## Ba2 Pb1 Sr1 Te4 (P2/m, monoclinic)
SCAN results
formation energy: -1.59 eV per atom